First-principles data

## amorphous Si3N4 with 4.3 NH2 and 4.3 NH per nm², carrying the product of CoCp(CO)2 → Co(C5H5)(CO)* + CO, reaction Co(C5H5)(CO)* + H2 → Co(C5H5)(CO)(H2) (which leaves the surface, with the co-reactant's H-H bond parted), 1.16 nm² surface unit cell, gas-phase pressure of 10 Pa
transition-state theory on HSE06-D3(BJ)//r2SCAN+rVV10 results
remark: not checked against measurements; a lower path may exist; a spin crossing wasn't calculated; a structure isn't fully relaxed; its edge-sharing tetrahedra may be unusually reactive; its electronic state is in doubt; one patch of a glass that a learned potential made; the precursor's own reaction is doubtful; the slab has a lower form
kB T² d ln k/dT for the reaction from the adsorbed state at 250 °C: 0.76 eV
log10 of the surface reaction rate constant relative to the adsorbed state, k in s⁻¹, T = 250 °C: 5.5
log10 of the reverse rate constant in s⁻¹ at 250 °C: 7.0
lg of the reactive collision probability at the surface at 250 °C: -7.7